We ran DFT-r2SCAN on a (100) slab of TaV2Co5 (I4/mmm) (9.0 Å slab) and found that its density of states within about 0.2 eV of the Fermi energy is 1.191 states/eV per atom. When Po-site As (AsPo) (6-fold site) in RaPo3 (P4/mbm) (1 of 24 replaced) is calculated with DFT-HSE06 (remark: doubtful: it includes the strain energy of another functional's geometry), the ΔE_sub is 1.17 eV. When the (010) surface of Ba2CaAg2S4 (C2/m) (6.1 Å film) is calculated with SOGGA (remark: doubtful: the gap is so narrow that the bands may be crossed or inverted), the calculated E_gap is 0.04 eV. We ran DSH on ordered AlSCl0.5Br0.5 (Cm) and found that its calculated widest gap in the density of states around E_F is 5.889 eV and its calculated electronic gap between occupied and empty levels is 5.889 eV. We ran DFT-PBEsol on a (110) slab of Co3Cu (P4/mmm) (5.2 Å slab) and found that its work function φ is 4.81 eV. We ran DFT (LDA) on Pd-site Cu (CuPd) in ZrPdIn5 (P4/mmm) (1 of 4 replaced) and found that its density of states within about 0.4 eV of the Fermi energy is 0.508 states/eV per atom. We ran DFT-r2SCAN on Pb-site In (InPb) (5-fold site) in Pb3CdS4 (Imm2) (1 of 9 replaced) (remark: doubtful: it includes the strain energy of another functional's geometry) and found that its ΔE_sub is 0.43 eV. When a (100) slab of D022-TiNi3 (5.3 Å slab) is calculated with TM, the density of states within about 0.2 eV of the Fermi energy is 1.066 states/eV per atom.